At the r²SCAN with semicore states level, an O atom (bonded to 2 Ga and 1 Zn at 1.82 to 1.96 Å) in amorphous InGaZnO$_4$ with a low mass density of 5.24 g cm⁻³ (non-defective cell, melt-quench realization 4) (remark: such values missed their lab check; a learned potential made the glass) shows a C_Q (e²qQ/h) of ¹⁷O of 4.27 MHz.